MnZn(110) surface (Pm-3m), thickness t = 12.7 Å | DFT-PBE (remark: not the ground state) | mean distance to the nearest neighbour: 2.588 Å | distance between the film's outermost nuclei: 10.93 Å | shortest distance between two atoms: 2.579 Å
TiBrCl(100) surface (P4/nmm), thickness t = 11.5 Å | TPSS | ionization potential: 4.66 eV
Hg4ZnTe5 (Imm2) | PET-OMat-S+D3(BJ) (machine-learned potential) | lowest optical phonon at the zone centre (negative if imaginary): 15.73 cm⁻¹
TiWAl4(010) surface (Amm2), thickness t = 7.7 Å | PET-OMat-S (machine-learned potential) | surface energy: 1.66 J/m²
VNbS4 (P-6m2), Ti substituting for V, 1 in 4 | DFT-PBEsol | density of states within about 0.4 eV of the Fermi level: 0.589 states/eV per atom | spin polarisation near the Fermi level: 5.72 % | net spin moment of the cell: 3.023 μB | largest spin moment on one atom: 0.758 μB
HfZrSn2Se8 (C2/m) | DFT-PBEsol (remark: doubtful: it includes the strain energy of another functional's geometry) | formation energy: -0.77 eV per atom
Pb3STe2(10-10) surface (P-3m1), thickness t = 15.6 Å | HSE03 | ionization potential: 4.85 eV
Ni12AlGeSi2 (I4/mmm) | SevenNet-0 (machine-learned potential) | formation energy: -0.41 eV per atom